Computed values

r2SCAN run on Mn2Ge(10-10) slab in P-62m, film thickness 5.6 Å finished: net moment = 2.6 μB per atom
HISS run on Mo4AlS8(001) slab in I-4m2, film thickness 4.8 Å finished: net moment = 0.1 μB per atom
r2SCAN run on UCuSb2(101) slab in P4/nmm, film thickness 7.8 Å finished: net moment = 0.7 μB per atom
PBEsol run on Mn3Pt(311) slab in Pm-3m, film thickness 5.4 Å (remark: doubtful) finished: net moment = 1.3 μB per atom
r2SCAN run on CoPd4Ni3(11-20) slab in P3m1, film thickness 6.6 Å finished: net moment = 0.7 μB per atom
r2SCAN+SOC run on Fe2PdB2 in P4/mbm finished: net moment = 1.0 μB per atom
r2SCAN run on Fe2PdNi(100) slab in I4/mmm, film thickness 5.4 Å finished: net moment = 1.8 μB per atom
r2SCAN run on Fe5SbAs3 in Imm2 finished: net moment = 1.4 μB per atom
r2SCAN+rVV10 run on FeSc2Ge2 in Immm finished: net moment = 0.3 μB per atom
PBEsol run on K2NaLi3Ni2O4 in C222 finished: net moment = 0.2 μB per atom
r2SCAN+rVV10 run on Y6CoBr10(010) slab in P-1, film thickness 8.0 Å finished: net moment = 0.1 μB per atom
r2SCAN run on URh2Ge2(100) slab in P4/nmm, film thickness 4.1 Å (remark: not the ground state) finished: net moment = 0.4 μB per atom
PBEsol run on Zr5RuFe4(110) slab in P4/mmm, film thickness 4.5 Å finished: net moment = 0.4 μB per atom
HSE06 run on Ag2Cu2TeO6, (010)-oriented slab, slab thickness of about 9 Å, indexed in the ordered cell, Cu atoms nearest the surface replaced with Cr finished: net moment = 0.3 μB per atom
HSE06 run on MnSeTe in P3m1 finished: net moment = 1.0 μB per atom
PBEsol run on UPtAl(10-10) slab in P-62m, film thickness 5.9 Å finished: net moment = 0.9 μB per atom
PBEsol run on Co4PtNi8 in C2/m finished: net moment = 0.9 μB per atom
r2SCAN run on L12 DyAl3 finished: net moment = 1.2 μB per atom
r2SCAN run on NiAu, (001)-oriented slab, ~14 Å thick, outermost Au replaced by Pd finished: net moment = 0.5 μB per atom
HSE03 run on Mn2Zr2CGe2 in I4/mmm, (100) surface, 7.6 Å film finished: net moment = 1.1 μB per atom
HSE06 run on β-RbCrCl3(100) slab, film thickness 12.0 Å (remark: not the ground state) finished: net moment = 0.8 μB per atom
PBEsol run on TiCrAs in P-62m, (10-10) surface, 22.7 Å film finished: net moment = 0.1 μB per atom
r2SCAN+rVV10 run on Ca5MnP4 in Cm (remark: not the ground state) finished: net moment = 0.5 μB per atom
PBEsol run on Ru3Ir2Co in P-3m1 finished: net moment = 0.2 μB per atom